amorphous HfO2 with 6.7 OH per nm², surface O atom (bonded to 3 Hf; 3.9 Å below the adsorbate-free surface's top heavy atom) beside intact adsorbed TaCl5, coverage 0.84 per nm²
functional: r²SCAN+rVV10
remark: one small patch, and a learned potential made the glass; a bond of the surface opens
min. O-Hf bond distance: 2.00 Å
maximum O–Hf bond length: 2.17 Å